Computed values

galena (lead sulfide), (110) surface plane, thickness t = 16.7 Å
functional: PBEsol
nearest-neighbor distance averaged over all atoms: 2.790 Å
film thickness measured between the outermost atomic centers: 14.55 Å
minimum nearest-neighbour distance: 2.755 Å

Mo₂S₃Se [Cm, monoclinic], isolated sheet, number of layers: 2
functional: PBE+D3(BJ)
nearest-neighbor distance averaged over all atoms: 2.420 Å
thickness excluding van der Waals radii: 9.457 Å
average layer spacing d_avg: 6.165 Å

(11-20) InAlAsSb surface [R3m, rhombohedral], thickness t = 6.5 Å
functional: PBE
nearest-neighbor distance averaged over all atoms: 2.597 Å
film thickness measured between the outermost atomic centers: 5.245 Å
minimum nearest-neighbour distance: 2.486 Å

(010) marcasite-type ruthenium ditelluride surface [Pnnm, orthorhombic], thickness t = 16.0 Å
functional: PBEsol
nearest-neighbor distance averaged over all atoms: 2.582 Å
film thickness measured between the outermost atomic centers: 14.52 Å
minimum nearest-neighbour distance: 2.492 Å

wurtzite ZnTe [P63mc], (10-10) surface, 11.1 Å film
functional: PBEsol
nearest-neighbor distance averaged over all atoms: 2.584 Å
film thickness measured between the outermost atomic centers: 9.146 Å
minimum nearest-neighbour distance: 2.521 Å

TiSi (titanium monosilicide) [Cmmm, orthorhombic], (100) surface plane, thickness t = 7.2 Å
functional: PBEsol
nearest-neighbor distance averaged over all atoms: 2.621 Å
film thickness measured between the outermost atomic centers: 5.482 Å
minimum nearest-neighbour distance: 2.590 Å

FeAsS [P21/c], (001) surface, 10.5 Å film
functional: PBEsol
remark: doubtful
nearest-neighbor distance averaged over all atoms: 2.191 Å
film thickness measured between the outermost atomic centers: 8.740 Å
minimum nearest-neighbour distance: 2.109 Å

Co₂HfSi₂ (cobalt hafnium silicide) [I4/mmm, tetragonal], (100) surface plane, thickness t = 5.5 Å
functional: PBEsol
nearest-neighbor distance averaged over all atoms: 2.308 Å
film thickness measured between the outermost atomic centers: 3.992 Å
minimum nearest-neighbour distance: 2.156 Å

LiAlO₂ (lithium aluminate) [P4₁2₁2, tetragonal], (001) surface plane, thickness t = 6.3 Å
functional: PBEsol
nearest-neighbor distance averaged over all atoms: 1.740 Å
film thickness measured between the outermost atomic centers: 4.913 Å
minimum nearest-neighbour distance: 1.672 Å

(110) intermetallic Ni₂AgSn surface [Fm-3m, cubic], thickness t = 8.6 Å
functional: PBEsol
nearest-neighbor distance averaged over all atoms: 2.591 Å
film thickness measured between the outermost atomic centers: 6.979 Å
minimum nearest-neighbour distance: 2.558 Å

Ru₂ZnGe (ruthenium zinc germanide) [P4/mmm, tetragonal], (110) surface plane, thickness t = 8.4 Å
functional: r2SCAN
nearest-neighbor distance averaged over all atoms: 2.545 Å
film thickness measured between the outermost atomic centers: 6.552 Å
minimum nearest-neighbour distance: 2.497 Å

(111) Cu3Au-type Pt₃Mn surface, thickness t = 9.1 Å
functional: PBE
nearest-neighbor distance averaged over all atoms: 2.735 Å
film thickness measured between the outermost atomic centers: 6.846 Å
minimum nearest-neighbour distance: 2.712 Å